[G0W0@ωB97X-D3(BJ)//ωB97X-D3(BJ)] gaseous ClO3, name: chlorine trioxide (remark: not checked against measurements): IE of occupied level 7, numbered from the top with degenerate levels merged = 19.0 eV, IE of occupied level 8, numbered from the top with degenerate levels merged = 19.4 eV, IE of occupied level 9, numbered from the top with degenerate levels merged = 19.6 eV, IE of occupied level 10, numbered from the top with degenerate levels merged = 20.4 eV, IE of occupied level 11, numbered from the top with degenerate levels merged = 22.6 eV, IE of occupied level 12, numbered from the top with degenerate levels merged = 23.6 eV
[r²SCAN+rVV10] Mo(110) (clean surface), surface Mo atom (bonded to 10 Mo, and to C and Si of the adsorbate; 0.2 Å above the adsorbate-free surface's top heavy atom; one of 2 alike) beside reacted SiMe3F (split into C2H6FSi (on Mo) and CH3 (on Mo)), coverage = 0.89/nm2 (remark: other products may be lower): lower end of the Mo–Mo bond-length range = 2.69 Å, upper end of the Mo–Mo bond-length range = 3.21 Å, Mo(surface)-C(adsorbate) bond distance = 2.38 Å, Mo(surface)-Si(adsorbate) bond distance = 2.62 Å
[ωB97X-D3(BJ)] homogeneous gas reaction in which WBr₅ and BCl₃ swap ligands to yield WBr₄Cl and BBrCl₂: distance between the newly bonded W and Cl atoms in the first product = 2.21 Å, Mayer bond index for the W-Cl bond formed in the first product = 1.25, net atomic charge of W in the first product by Hirshfeld partitioning = 0.41 e, newly formed B–Br bond distance in product 2 = 1.90 Å, Mayer bond order (MBO) of the newly formed B–Br bond in the second product = 1.34, Hirshfeld atomic charge of B in the second reaction product = 0.14 e
[DD-PBE0 on r²SCAN geometries] extra Ti atom in organosilicate glass (SiCOH) with one methyl group to each Si, charge q = +1, EF − E_VBM = Eg/2, mean of the per-cell minimum-energy sites (remark: not checked against measurements; the glass is a bond-switching model): solution energy relative to an isolated Ti atom = -2.84 eV
[ωB97X-D3(BJ)] gas-phase oxidative addition of Si₂H₆ to the iridium complex Ir(hfac)(CO), yielding Ir(SiH₃)₂(hfac)(CO), hfac: hexafluoroacetylacetonate: ΔS of reaction at 1 bar and 298 K = -161.8 J/(mol K), vibrational zero-point term in ΔrH = 7.7 kJ/mol
[a mean-field microkinetic model on RPBE//rev-vdW-DF2 (worse than guessing on published processes)] thermal ALD of CuAl2 on Al/Cu-terminated θ-CuAl2(101) from Cu(hfac)2, then AlI3, then H2, doses: 10 Pa for 2 s then 100 Pa for 10 s then 100 Pa for 10 s, with 5 s purges, hfac: hexafluoroacetylacetonate (remark: this model missed its lab check; the precursor already loosens a ligand as it lands; the model has no sink for the precursor's carbon, so any that stays limits growth; saturation is unsure, as dense layers rebuild the surface; no growth of CuAl2, with solid AlF3 favoured; that may be false, as this functional puts deposition too far uphill): net Al GPC at 300 °C = -0.051 atoms/nm², net Cu GPC at 300 °C = -0.026 atoms/nm²
[r²SCAN+rVV10] wurtzite AlN(0001) capacitor with Ru(0001) electrodes under short-circuit boundary conditions, 8 cation planes thick, hcp Ru strained to fit the film, abrupt single-domain model, with 1/3 N removed for each outermost cation at its top interface, polarized away from the top interface, planes counted from the interface that the polarization points away from (remark: not checked against measurements): cation ⟨q_Bader⟩ in cation layer 7 = 2.39 e, cation ⟨q_Bader⟩ in cation layer 8 = 2.27 e
[DD-r²SCAN] beta-Si3N4 in P63/m, Tc on Si's site, net spin 0 μB at charge -1 and 1 μB at charge -2 (remark: a lower electronic state was found; such values missed their lab check): spectral width of the emission at T = 0 K (h⁺ capture, initial q = -2) = 0.55 eV